When the gas-phase protolysis YCp3 + HI → YCp2I + CpH is calculated with r²SCAN-D4//ωB97X-D3(BJ) (remark: the same calculation in ωB97M-V missed its lab check on activation energies), the enthalpy of the singlet transition state relative to the separated reactants at 298 K is -18.5 kJ/mol.

When the ligand transfer F* + AlF(CH3)2 → CH3* + AlF2(CH3), which hands CH3 to a top Li atom (originally bonded to 5 F) on LiF(100) (1.18 nm² cell) is calculated with RPBE//r²SCAN+rVV10 (remark: r2SCAN+rVV10 missed its lab check on barriers; no saddle was found), the ΔE‡ relative to the adsorbed state is 2.29 eV.

When C migration by the interstitial mechanism in Si2N2O [Cmc21] (path: the lowest for long-range travel, charge 0) is calculated with HSE06 (remark: a doubtful electronic state; not checked against measurements), the diffusion energy barrier is 3.61 eV.

When a freestanding NW (wire axis ∥ [110], D = 0.87 nm) of nickel [Fm$\bar{3}$m, #225] (14 atoms per repeat) is calculated with RPBE on rescaled PBEsol geometries, the g(E$_{F}$), electronic density of states per atom at the Fermi level is 1.89 states/(eV atom).